Calculated properties

| formula | symmetry | theory | formation energy [eV per atom] |
|---|---|---|---|
| hexagonal Co2Ge | P63/mmc | r2SCAN meta-GGA | 0.07 |